First-principles data

orthorhombic Sr2OCl2 [Ibam] was studied in r2SCAN, where its bulk modulus B0 equals 39 GPa. Within r2SCAN, Ca2SnSiO4I2 [P-1] is found to have a bulk modulus B0 of 27 GPa. CoPd2Cu [P-6m2] was studied in r2SCAN, where its bulk modulus B0 equals 175 GPa. Within r2SCAN, Cs2Rb8Cr11Te16 [Cm] is found to have a bulk modulus B0 of 16 GPa. Within r2SCAN, monoclinic Se2S [P2/c] is found to have a bulk modulus B0 of 11 GPa. orthorhombic CdZnInOF5 [Cmmm] was studied in r2SCAN+rVV10, where its bulk modulus B0 equals 114 GPa. cubic LiNi4Be3 [Im-3m] was studied in r2SCAN, where its bulk modulus B0 equals 170 GPa. cubic Nb6AlSb [Pm-3] was studied in PBEsol, where its bulk modulus B0 equals 176 GPa. Within r2SCAN, rhombohedral Zr4BeB3N2 [R3m] is found to have a bulk modulus B0 of 229 GPa. Within r2SCAN+rVV10, monoclinic ordered Mg0.5Zn0.5Se2 [P2_1/c] is found to have a bulk modulus B0 of 63 GPa. rhombohedral Sc2B2C [R-3m] was studied in r2SCAN, where its bulk modulus B0 equals 170 GPa. Within r2SCAN+U, monoclinic Tl2Pb2VO5 [P2_1/m] is found to have a bulk modulus B0 of 21 GPa. Within r2SCAN, cubic Sn17Ge6 [I-43m] is found to have a bulk modulus B0 of 43 GPa. Within r2SCAN, triclinic Ac2Ge2O7 [P-1] is found to have a bulk modulus B0 of 104 GPa. tetragonal ScHfZnGa3Al10 [P4mm] was studied in PBEsol, where its bulk modulus B0 equals 90 GPa. monoclinic CaLu3AlSiO9 [P2_1/c] was studied in r2SCAN, where its bulk modulus B0 equals 138 GPa.